DFT results

gaseous SiHCl2OCH(CH2N(CH3)2)(CH3) by ωB97X-D3(BJ) -> μ 7.14 D
gaseous PH2SiHI2 by ωB97X-D3(BJ) -> μ 1.47 D
gaseous Tb(diglyme)(hfac)3, from the crystal with space group Pna21, 4 formula units per primitive cell by rev-vdW-DF2 -> μ 8.42 D, Tb-O bond length (avg.) 2.418 Å
gaseous Hf(CF3)(NMe2)3, name: tris(dimethylamido)(trifluoromethyl)hafnium by ωB97M-V without VV10//ωB97X-D3(BJ) -> dipole moment μ 4.69 D
gaseous Mg(OH)(hfac), name: (hexafluoroacetylacetonato)(hydroxo)magnesium by ωB97M-V without VV10//ωB97X-D3(BJ) -> dipole moment μ 0.93 D
gaseous MoH(BH2NC(CH3)3)((CH3)3CN)Cl2 by ωB97X-D3(BJ) (remark: a species has a lower, rearranged form) -> μ 4.75 D
gaseous NbF4(NHtBu), name: (tert-butylamido)tetrafluoroniobium by ωB97M-V without VV10//ωB97X-D3(BJ) -> dipole moment μ 3.80 D
gaseous Cu(SiF2I) by ωB97X-D3(BJ) (remark: a species has a lower, rearranged form) -> μ 5.61 D
gaseous Ir(EtCp)Cl2 by ωB97X-D3(BJ) -> μ 7.96 D
gaseous Cr2(C11H19N2)4 (C11H19N2 has SMILES CC(C)(C)c1cc(C(C)(C)C)[n-]n1), from the crystal with space group P2/c, 4 formula units per primitive cell by rev-vdW-DF2 (remark: the crystal's bond lengths may be wrong, to judge by measurements) -> μ 0.61 D, Cr-N bond length (avg.) 2.003 Å, average bridged Cr–Cr distance 2.384 Å
gaseous SiH2ClOC(CF3)(CHC(CF3)(O)) by ωB97X-D3(BJ) -> μ 1.23 D
gaseous Ca(dme)(C5H5)2, from the crystal with space group Fdd2, 2 formula units per primitive cell by rev-vdW-DF2 -> μ 7.57 D, lowest harmonic vibrational frequency 25 cm⁻¹, Ca-O bond length (avg.) 2.479 Å, Ca-C bond length (avg.) 2.664 Å
gaseous C6H17BClN (SMILES CC[N+]([BH2-]Cl)(CC)CC), from the crystal, s.g. P21, 2 f.u./primitive cell by rev-vdW-DF2 -> μ 6.20 D, lowest harmonic vibrational frequency 34 cm⁻¹, B-Cl bond length (avg.) 1.874 Å, B-N bond length (avg.) 1.641 Å